Calculated properties

1. pyridine adsorbed on the pristine TiC(100) facet, coverage 0.82 per nm², intact: r2SCAN+rVV10 net charge of the adsorbed species by Bader partitioning 0.00 e, ΔΦ -1.04 eV
2. adsorbed CH3O on Ru(0001) (cyclopentadienyl precoverage 1.9 nm⁻²), 1.59 nm² cell: rev-vdW-DF2 net charge of the adsorbed species by Bader analysis -0.53 e, Δφ on adsorption -0.15 eV, highest unscaled harmonic adsorbate frequency ω_max 2966 cm-1
3. Rh(hfac)(CO)2 adsorbed on Rh(211) precovered with 4.5 Si per nm², 1.78 nm² cell, hfac: hexafluoroacetylacetonate: rev-vdW-DF2 net charge of the adsorbed species by Bader analysis -2.43 e, Δφ on adsorption 0.40 eV, highest unscaled harmonic adsorbate frequency ω_max 2996 cm-1
4. MoO2Cl2 adsorbed on Si(111), with one F on each top Si atom, coverage 0.87 per nm², intact: r2SCAN+rVV10 (remark: an idealized termination) net charge of the adsorbed species by Bader partitioning 0.02 e, ΔE_vac on adsorption -0.58 eV
5. MoH2(NH3)Cp2 adsorbed on Mo/N-terminated β-Mo2N(001): rev-vdW-DF2 (remark: an adsorbate's ring lies on the surface, and has nearly left its metal) net charge of the adsorbed species by Bader analysis -1.89 e, ΔWF on adsorption, 1.62 nm² per adsorbate -1.16 eV, highest unscaled harmonic adsorbate frequency ω_max 3436 cm-1
6. ZrCl4 adsorbed on bare diamond(100), with symmetric dimers (2×1), coverage 0.99 per nm², intact: r2SCAN+rVV10 (remark: partly dissociated, with a bond stretched by over 18%) net charge of the adsorbed species by Bader partitioning 0.37 e, ΔE_vac on adsorption -0.02 eV
7. Pt(MeCp)Me3 adsorbed on hydroxylated bixbyite In2O3(111), with 3.4 bridging OH per nm², coverage 0.56 per nm², intact: r2SCAN+rVV10 net charge of the adsorbed species by Bader partitioning 0.02 e, ΔE_vac on adsorption 0.17 eV
8. ZrCl4 adsorbed on the clean m-WO3(001) surface, coverage 0.92 per nm², intact: r2SCAN+rVV10 net charge of the adsorbed species by Bader partitioning 0.12 e, ΔE_vac on adsorption 0.57 eV
9. Ru(CH3CH(CH2)CH3)Cl(CO)3* on Al–Ru-terminated RuAl(110): rev-vdW-DF2 (remark: a ligand is bound by another atom than usual) net charge of the adsorbed species by Bader analysis -2.37 e, ΔWF on adsorption, 1.77 nm² per adsorbate 0.15 eV, highest unscaled harmonic adsorbate frequency ω_max 3011 cm-1
10. MoO2(acetylacetonate)2 adsorbed on Mo(321) with an B precoverage of 16.2 nm⁻², 1.67 nm² cell, acac: acetylacetonate: rev-vdW-DF2 net charge of the adsorbed species by Bader analysis -1.32 e, Δφ on adsorption -1.01 eV, highest unscaled harmonic adsorbate frequency ω_max 3109 cm-1
11. SiHCl3 on Si-terminated TaSi2(10-12) with 7.9 Br atoms per nm² preadsorbed, 1.53 nm² cell: rev-vdW-DF2 (remark: the surface itself rearranges; the layer has a lower arrangement that the search missed; may include a further rebuilding of the surface) net charge of the adsorbed species by Bader analysis 0.00 e, Δφ on adsorption -0.22 eV, highest unscaled harmonic adsorbate frequency ω_max 2238 cm-1
12. SiH3(NiPr2) adsorbed on bare Cu(100), coverage 0.99 per nm², intact: r2SCAN+rVV10 (remark: at best metastable, as a reacted form is lower in r2SCAN+rVV10) net charge of the adsorbed species by Bader partitioning -0.24 e, ΔΦ -0.98 eV
13. Ti(N(CH3)2)2(HCl)N adsorbate on a TiN(100) slab with N/Ti termination: rev-vdW-DF2 (remark: some starts fell apart, so it may be short-lived) net charge of the adsorbed species by Bader analysis -0.67 e, ΔWF on adsorption, 1.07 nm² per adsorbate -0.36 eV
14. GaEt3 adsorbed on bare rutile TiO2(110), coverage 0.87 per nm², intact: r2SCAN+rVV10 (remark: at best metastable, as a reacted form is lower in r2SCAN+rVV10) net charge of the adsorbed species by Bader partitioning 0.06 e, ΔE_vac on adsorption -0.13 eV
15. SiHI2 on the Si-terminated RhSi(011) surface (MnP type, axes b < a < c) with a precoverage of 8.8 Cl per nm², 1.58 nm² cell: rev-vdW-DF2 net charge of the adsorbed species by Bader analysis 0.66 e, Δφ on adsorption -0.41 eV, highest unscaled harmonic adsorbate frequency ω_max 1673 cm-1
16. CoCp(CO)2 adsorbed on amorphous HfO2 with 6.7 F per nm², coverage 0.84 per nm², intact: r2SCAN+rVV10 (remark: one small patch, and a learned potential made the glass; the surface is metastable, as it has a lower form) net charge of the adsorbed species by Bader partitioning 0.07 e, ΔE_vac on adsorption -0.89 eV
17. atomic Ru adsorbed on Ru/Si-terminated CsCl-type RuSi(110) precovered with 14.4 Si per nm², 0.97 nm² cell: rev-vdW-DF2 net charge of the adsorbed species by Bader analysis -0.85 e, Δφ on adsorption 0.13 eV, highest unscaled harmonic adsorbate frequency ω_max 238 cm-1
18. HI* on PF3-precovered Ir(111), 2.9 PF3 nm⁻², 1.03 nm² cell: rev-vdW-DF2 net charge of the adsorbed species by Bader analysis 0.28 e, Δφ on adsorption -0.53 eV, highest unscaled harmonic adsorbate frequency ω_max 2028 cm-1
19. PH3 on the α-cristobalite SiO2(101) facet with 4.9 NH2 moieties per nm², coverage 0.61 per nm², intact: r2SCAN+rVV10 (remark: the surface is metastable, as it has a lower form) net charge of the adsorbed species by Bader partitioning 0.02 e, ΔE_vac on adsorption 0.09 eV
20. Co(iPr-amd)2 adsorbed on Si-terminated CoSi2(111) precovered with 4.0 CH3 per nm², 1.49 nm² cell, iPr-amd: N,N'-diisopropylacetamidinate: rev-vdW-DF2 net charge of the adsorbed species by Bader analysis 0.18 e, Δφ on adsorption -0.78 eV, highest unscaled harmonic adsorbate frequency ω_max 3071 cm-1
21. Pt(MeCp)Me3 adsorbed on θ-TaN(0001), with a full layer of NH in the places of the next N, coverage 1.12 per nm², intact: r2SCAN+rVV10 (remark: an idealized termination) net charge of the adsorbed species by Bader partitioning -0.01 e, ΔΦ 0.08 eV
22. RuCp2 adsorbed on GaAs(100)-(2×2), ending in As-S pairs, coverage 0.78 per nm², intact: r2SCAN+rVV10 net charge of the adsorbed species by Bader partitioning -0.01 e, ΔE_vac on adsorption -0.44 eV
23. Al(CH3)3Cl adsorbed on Al-terminated Ni2Al3(10-11): rev-vdW-DF2 (remark: some starts fell apart, so it may be short-lived) net charge of the adsorbed species by Bader analysis -0.90 e, ΔWF on adsorption, 1.21 nm² per adsorbate -0.13 eV, highest unscaled harmonic adsorbate frequency ω_max 3057 cm-1
24. atomic H adsorbed on Co/Si-terminated CoSi(100) precovered with 1.3 iPr-amd per nm², 1.56 nm² cell, iPr-amd: N,N'-diisopropylacetamidinate: rev-vdW-DF2 net charge of the adsorbed species by Bader analysis -0.46 e, Δφ on adsorption 0.00 eV, highest unscaled harmonic adsorbate frequency ω_max 1403 cm-1
25. atomic Si adsorbed on Si-terminated NiSi2(111) precovered with 15.6 Si per nm², 1.15 nm² cell: rev-vdW-DF2 (remark: the surface itself rearranges) net charge of the adsorbed species by Bader analysis 0.14 e, Δφ on adsorption -0.09 eV, highest unscaled harmonic adsorbate frequency ω_max 251 cm-1
26. ZrCl4 adsorbed at the bare (10-10) face of β-Si3N4, coverage 0.76 per nm², intact: r2SCAN+rVV10 (remark: the gap nearly closes, so it's sensitive to the cell and method; at best metastable, as a reacted form is lower in r2SCAN+rVV10) net charge of the adsorbed species by Bader partitioning 0.04 e, ΔE_vac on adsorption -0.96 eV
27. SiH2Cl2 on CO-covered, Si-terminated Mo3Si(110) (CO coverage 3.0 nm⁻²), 1.35 nm² cell: rev-vdW-DF2 (remark: an adsorbed state may be short-lived; it may split as it lands) net charge of the adsorbed species by Bader analysis -0.46 e, Δφ on adsorption 0.18 eV, highest unscaled harmonic adsorbate frequency ω_max 1532 cm-1
28. Al(CH3)2 adsorbed on Al/Sc-terminated Al3Sc(111) precovered with 2.5 (MeCp) per nm², 2.03 nm² cell: rev-vdW-DF2 (remark: the surface itself rearranges; may include a further rebuilding of the surface) net charge of the adsorbed species by Bader analysis -0.23 e, Δφ on adsorption -0.01 eV, highest unscaled harmonic adsorbate frequency ω_max 3007 cm-1
29. SiH2I adsorbed on Si-terminated tetragonal WSi2(112) precovered with 4.8 CH3 per nm², 1.24 nm² cell: rev-vdW-DF2 (remark: the surface itself rearranges) net charge of the adsorbed species by Bader analysis -0.44 e, Δφ on adsorption 0.37 eV, highest unscaled harmonic adsorbate frequency ω_max 2036 cm-1
30. Ti(N(CH3)2)2Cl2 adsorbed on Al-terminated γ-TiAl(110) precovered with 3.7 N(CH3)2 per nm², 1.37 nm² cell: rev-vdW-DF2 net charge of the adsorbed species by Bader analysis -0.06 e, Δφ on adsorption 0.11 eV, highest unscaled harmonic adsorbate frequency ω_max 3030 cm-1
31. Nb(CH3)3Cl2 on Si-terminated NbSi2(10-12) with 16.9 Nb atoms per nm² preadsorbed, 1.53 nm² cell: rev-vdW-DF2 (remark: the surface itself rearranges; the layer rearranges into a lower form than its reference; an adsorbed state may be short-lived; it may split as it lands; the layer is metastable) net charge of the adsorbed species by Bader analysis -1.48 e, Δφ on adsorption 0.25 eV, highest unscaled harmonic adsorbate frequency ω_max 3060 cm-1
32. Al(CH3)3 on Al-terminated Al3Ti(110) with 6.4 I atoms per nm² preadsorbed, 1.4 nm² cell: rev-vdW-DF2 (remark: the layer has a lower arrangement that the search missed) net charge of the adsorbed species by Bader analysis -0.04 e, Δφ on adsorption 0.24 eV, highest unscaled harmonic adsorbate frequency ω_max 3000 cm-1